Computed values

Compound; Space group; Case; Theory; Nearest-neighbor distance averaged over all atoms [Å]; d_min(As–first shell) [Å]; Longest As bond length in the first coordination shell [Å]
ordered RuAs1.5P0.5; Pm; (001) biaxial strain, ε∥ = +2.4%, ε⊥ = 0; HSE06; 2.412; 2.442; 2.544